First-principles data

Within r2SCAN+U, a neutral O vacancy defect (VO) in CoSc2O4 (space group Fd-3m) (O-rich growth conditions) is found to have an energy of formation of 6.75 eV. Within r2SCAN+rVV10, AlSe (space group P-62c) is found to have a calculated bandgap of 1.76 eV.